{"formula": "iridium(IV) sulfide (IrS2)", "sg": "No. 194", "xc": "rev-vdW-DF2", "DOS within ~0.2 eV of EF [states/eV per atom]": 0.799}
{"formula": "PbSiGe2", "sg": "P3m1", "case": "on the lattice of SnSiGe2", "xc": "LDA", "DOS within ~0.2 eV of EF [states/eV per atom]": 0.149}
{"formula": "MgCu2", "sg": "P6/mmm", "xc": "PBEsol", "remark": "doubtful", "DOS within ~0.2 eV of EF [states/eV per atom]": 0.386, "average Fermi velocity [10⁵ m/s]": 8.803}
{"formula": "HgPBr", "sg": "Cm", "case": "+0.75% biaxial strain in the (001) plane", "xc": "PBE+D3(BJ)", "DOS within ~0.2 eV of EF [states/eV per atom]": 0.105, "energy difference ΔE with respect to the unstrained lattice [meV/atom]": 0.836, "mean in-plane stress (negative in compression) [GPa]": 0.671}
{"formula": "SiSn", "sg": "No. 166", "xc": "LDA", "DOS within ~0.2 eV of EF [states/eV per atom]": 0.233}
{"formula": "Ce2Cl3Br3", "sg": "Pm", "case": "-2.4% uniaxial strain along [010]", "xc": "PBE", "DOS within ~0.2 eV of EF [states/eV per atom]": 1.475, "near-EF spin polarization [%]": 100, "maximum local spin moment [μ_B]": 0.986, "energy difference ΔE with respect to the unstrained lattice [meV/atom]": 0.973, "uniaxial stress (tension positive) [GPa]": -0.631}
{"formula": "NaLuVO4", "sg": "No. 107", "xc": "r2SCAN", "DOS within ~0.2 eV of EF [states/eV per atom]": 0.493, "near-EF spin polarization [%]": 99.90, "maximum local spin moment [μ_B]": 0.979}
{"formula": "Pt2Al3", "sg": "No. 164", "case": "at the lattice parameters of Pt2Ga3", "xc": "PBE", "DOS within ~0.2 eV of EF [states/eV per atom]": 0.184, "polarization-averaged intraband plasma energy [eV]": 5.295, "intraband plasma energy for polarisation parallel to the basal plane [eV]": 5.777, "Drude plasma energy ħω_p along the c axis [eV]": 4.166, "direction-averaged resistivity scaling figure of merit (ρ0λ) [10⁻¹⁶ Ω m²]": 17.63, "in-plane ρλ product [10⁻¹⁶ Ω m²]": 14.83}
{"formula": "L12 Ag3Au", "sg": "Pm-3m", "case": "on the lattice of Ag3In", "xc": "PBE", "DOS within ~0.2 eV of EF [states/eV per atom]": 0.265, "average Fermi velocity [10⁵ m/s]": 10.76, "Voigt–Reuss–Hill shear modulus [GPa]": 20.99, "Young's modulus (Voigt–Reuss–Hill average) [GPa]": 57.14, "elastic stiffness c11 [GPa]": 85.56, "elastic stiffness c12 [GPa]": 59.81}
{"formula": "purple plague (AuAl2)", "sg": "No. 225", "case": "under uniaxial strain of -0.8% in the [001] direction", "xc": "PBE+D3(BJ)", "DOS within ~0.2 eV of EF [states/eV per atom]": 0.301, "average Fermi velocity [10⁵ m/s]": 10.90, "energy difference ΔE with respect to the unstrained lattice [meV/atom]": 0.237, "uniaxial stress (tension positive) [GPa]": -0.566}
{"formula": "AgInSn", "sg": "No. 8", "case": "(010) in-plane biaxial strain of -2%", "xc": "revPBE", "DOS within ~0.2 eV of EF [states/eV per atom]": 0.415}
{"formula": "IrPt2", "sg": "Immm", "xc": "PBE", "remark": "doubtful: the average over energy may be far from the value at the Fermi level itself, and can even change the other way", "DOS within ~0.2 eV of EF [states/eV per atom]": 1.726}
{"formula": "tungsten diarsenide (WAs2)", "sg": "No. 12", "xc": "r2SCAN", "DOS within ~0.2 eV of EF [states/eV per atom]": 0.360}
{"formula": "TiCo2Bi", "sg": "No. 225", "xc": "r2SCAN", "DOS within ~0.2 eV of EF [states/eV per atom]": 1.311, "average Fermi velocity [10⁵ m/s]": 1.661}
{"formula": "HfCoSi", "sg": "No. 216", "xc": "PBE", "DOS within ~0.2 eV of EF [states/eV per atom]": 1.376, "average Fermi velocity [10⁵ m/s]": 1.763, "near-EF spin polarization [%]": -28.03, "maximum local spin moment [μ_B]": 0.411}
{"formula": "Ag3Cu3Sn2", "sg": "Pm", "xc": "LDA", "DOS within ~0.2 eV of EF [states/eV per atom]": 0.260}
{"formula": "eta2-AlCu", "sg": "C2/m", "case": "-2.4% biaxial strain in the (100) plane", "xc": "AM05", "DOS within ~0.2 eV of EF [states/eV per atom]": 0.210}
{"formula": "Li4BiH4", "sg": "I4/m", "xc": "PBEsol", "DOS within ~0.2 eV of EF [states/eV per atom]": 0.200}
{"formula": "Li2AgAl", "sg": "No. 216", "case": "at the lattice parameters of Li2AgIn", "xc": "PBEsol", "DOS within ~0.2 eV of EF [states/eV per atom]": 0.349, "average Fermi velocity [10⁵ m/s]": 9.501, "Voigt–Reuss–Hill shear modulus [GPa]": 22.85, "Young's modulus (Voigt–Reuss–Hill average) [GPa]": 55.09, "elastic stiffness c11 [GPa]": 45.35, "elastic stiffness c12 [GPa]": 24.13}
{"formula": "MoCo2Si", "sg": "Fm-3m", "case": "on the lattice of CrCo2Si", "xc": "AM05", "DOS within ~0.2 eV of EF [states/eV per atom]": 1.515, "average Fermi velocity [10⁵ m/s]": 1.936, "near-EF spin polarization [%]": -40.20, "maximum local spin moment [μ_B]": 0.496}
{"formula": "Bi2FeNiO6", "sg": "No. 146", "case": "under uniaxial strain of +0.75% in the [0001] direction", "xc": "PBEsol", "DOS within ~0.2 eV of EF [states/eV per atom]": 0.489, "near-EF spin polarization [%]": -97.09, "maximum local spin moment [μ_B]": 1.973, "energy difference ΔE with respect to the unstrained lattice [meV/atom]": 0.172, "uniaxial stress (tension positive) [GPa]": 0.872}
{"formula": "Ta2VMn", "sg": "No. 10", "xc": "revPBE", "DOS within ~0.2 eV of EF [states/eV per atom]": 0.995, "average Fermi velocity [10⁵ m/s]": 3.712}
{"formula": "RuCoB2", "sg": "I-4m2", "xc": "PBEsol", "DOS within ~0.2 eV of EF [states/eV per atom]": 0.506}
{"formula": "ZrTiCrN3", "sg": "No. 156", "case": "at the lattice parameters of ZrTiMoN3", "xc": "LDA", "DOS within ~0.2 eV of EF [states/eV per atom]": 0.468, "near-EF spin polarization [%]": 14.39, "maximum local spin moment [μ_B]": 2.134}